Computed values

Ca₃Cu₂(AsO₄)₄ (space group P1, triclinic) by r²SCAN's bands fitted to HSE06's (with spin-orbit coupling) => band gap of the bands used, in HSE06 with spin-orbit coupling 2.12 eV
Cd₃Se₂S (space group Cmc2₁, orthorhombic) by r²SCAN's bands fitted to HSE06's (with spin-orbit coupling) => band gap of the bands used, in HSE06 with spin-orbit coupling 1.69 eV
InGeSe (space group R3̄m, rhombohedral) by r²SCAN's bands fitted to HSE06's (with spin-orbit coupling) => band gap of the bands used, in HSE06 with spin-orbit coupling 0.72 eV
Mg2Sn2As3P (space group C2) by r²SCAN's bands fitted to HSE06's (with spin-orbit coupling) => band gap of the bands used, in HSE06 with spin-orbit coupling 1.41 eV
CsBe₄P₃ (space group P4/mmm, tetragonal) by r²SCAN's bands fitted to HSE06's (with spin-orbit coupling) => band gap of the bands used, in HSE06 with spin-orbit coupling 1.39 eV
SrAgTeF (space group P4/nmm) by r²SCAN's bands fitted to HSE06's (with spin-orbit coupling) => band gap of the bands used, in HSE06 with spin-orbit coupling 2.06 eV
B1 calcium polonide by r²SCAN's bands fitted to HSE06's (with spin-orbit coupling) => band gap of the bands used, in HSE06 with spin-orbit coupling 1.26 eV
AgHgTeCl (space group Pbam, orthorhombic) by r²SCAN's bands fitted to HSE06's (with spin-orbit coupling) => band gap of the bands used, in HSE06 with spin-orbit coupling 1.66 eV
Tl₂Cu₂SnS₄ (space group Ibam, orthorhombic) by r²SCAN's bands fitted to HSE06's (with spin-orbit coupling) => band gap of the bands used, in HSE06 with spin-orbit coupling 0.92 eV
NaCd₄P₃ (space group R3̄m, rhombohedral) by r²SCAN's bands fitted to HSE06's (with spin-orbit coupling) => band gap of the bands used, in HSE06 with spin-orbit coupling 0.65 eV
Pb₃(AsO₄)₂ (lead(II) arsenate) (space group C2/c, monoclinic) by r²SCAN's bands fitted to HSE06's (with spin-orbit coupling) => band gap of the bands used, in HSE06 with spin-orbit coupling 4.07 eV
Sc3InSe6 (space group R3) by r²SCAN's bands fitted to HSE06's (with spin-orbit coupling) => band gap of the bands used, in HSE06 with spin-orbit coupling 1.57 eV